[r2SCAN] Zr5ZnSb2 (I4/mcm, tetragonal): net magnetization = 0.0 μ_B/atom